DFT results

According to r2SCAN+rVV10, the (100) surface of CsSbCl3 (space group Pm-3m) has a surface formation energy of 0.11 J/m2. According to r2SCAN+rVV10, the (010) surface of PdKRbP2 (space group Cmcm) has a surface formation energy of 0.34 J/m2. According to r2SCAN meta-GGA, the (001) surface of TiMnGdNaO6 (space group Pc) has a surface formation energy of 1.35 J/m2. According to r2SCAN meta-GGA, the (100) surface of Pd4Ti2CaSrSb4 (space group I-4) (remark: may be polar) has a surface formation energy of 0.93 J/m2.